First-principles data

formula & space group & case & functional & remark & isotropic ¹¹⁹Sn hyperfine coupling constant A_iso [MHz] & anisotropic part (A∥ − a)/2 of the ¹¹⁹Sn hyperfine interaction [MHz] \\
\hline
rutile SnO2 & P42/mnm & Co on Sn's site, charge 0, spin 1/2, about D2h symmetry, nucleus: Sn with 6 O at 2.04 to 2.11 Å, 3.66 Å from the atom with the most spin, mean of 4 alike & HSE06 & the isotropic part lacks core polarization & -24.5 & 0.70 \\